{"compound": "tetragonal RuRh2NiAl4", "space_group": "P4mm, No. 99", "method": "r2SCAN", "V/N [Å^3/atom]": 13}
{"compound": "tetragonal Mg2Rh2Zn", "space_group": "P4/mbm, No. 127", "system": "neutral Mg antisite on the Zn site (MgZn), 40-atom cell, from the pure elements", "method": "HSE06", "remark": "doubtful: it includes the strain energy of another functional's geometry", "formation energy E_f [eV]": 0.3}
{"compound": "melilite Sr2CoGe2O7", "system": "Co-site Cu (CuCo), 1 in 4", "method": "DD-r2SCANH", "calculated HOMO-LUMO gap [eV]": 2.847, "net μ_spin per cell [Bohr magnetons]": 10, "highest spin magnetic moment among all atomic sites [Bohr magnetons]": 2.603}
{"compound": "Tl2CdGeSe4", "space_group": "I-42m", "system": "(001) surface, 6.7 Å film", "method": "HSE06", "electron affinity χ [eV]": 5.2}
{"compound": "rhombohedral TaNiSi", "space_group": "R-3m, No. 166", "method": "HSE06", "calculated band gap E_g [eV]": 0.0}
{"compound": "orthorhombic Ca6Zn5Sn(100) slab", "space_group": "Immm, No. 71", "system": "7.7 Å film", "method": "PET-OMat-S (machine-learned potential)", "surface energy γ [J/m²]": 0.6}
{"compound": "trigonal ordered Hf0.8Zr0.2S1.8Se0.2", "space_group": "P3m1, No. 156", "system": "neutral S antisite on the Hf site (SHf) (site 2 of 4), 45-atom cell", "method": "rVV10", "calculated widest gap in the density of states around E_F [eV]": 0.770, "calculated HOMO-LUMO gap [eV]": 0.770}
{"compound": "orthorhombic Cd3S2Se(010) slab", "space_group": "Fdd2, No. 43", "system": "12.5 Å film", "method": "SevenNet-l3i5 (machine-learned potential)", "surface energy γ [J/m²]": 0.3}